First-principles data

double perovskite Sr₂GdRuO₆ was studied in DFT-r2SCAN, where its Λ_50 at room temperature (phonon BTE, r2SCAN) equals 26.7 nm and its proportion of heat-carrying phonon scattering due to four-phonon interactions in an r2SCAN BTE calculation at room temperature equals 11.0 %.

Ba₅Ga₆O₁₄ (Cmc2₁) was studied in DFT-r2SCAN, where its Λ_50 at room temperature (phonon BTE, r2SCAN) equals 30.0 nm and its proportion of heat-carrying phonon scattering due to four-phonon interactions in an r2SCAN BTE calculation at room temperature equals 7.2 %.

La₂WO₆ (Pmn2₁) was studied in DFT-r2SCAN, where its Λ_50 at room temperature (phonon BTE, r2SCAN) equals 23.7 nm and its proportion of heat-carrying phonon scattering due to four-phonon interactions in an r2SCAN BTE calculation at room temperature equals 9.1 %.

Within r2SCAN+rVV10, Sn₂O₃ (R3̄) is found to have a Λ_50 at room temperature (phonon BTE, r2SCAN) of 186.8 nm, a direction-averaged phonon thermal conductivity of the isotopically pure crystal at room temperature from the Boltzmann transport equation with r2SCAN of 20.02 W m⁻¹ K⁻¹ and a proportion of heat-carrying phonon scattering due to four-phonon interactions in an r2SCAN BTE calculation at room temperature of 4.0 %.